D022 titanium trialuminide, +1.6% [001] uniaxial strain by EAM (force field) (remark: doubtful: it relaxed to a cell whose proportions differ from the given one's by over 8%) => mean atomic volume 16.8 Å^3/atom
C1 Mo1 N1 Ta1 in No. 156 by AM05 => mean atomic volume 10.5 Å^3/atom
rock-salt magnesium selenide in No. 225 by GGA-PBE => mean atomic volume 21.4 Å^3/atom
Pb2 S1 Te2 Zn1 in No. 164 by PET-OMAD-S (machine-learned potential) => mean atomic volume 27.0 Å^3/atom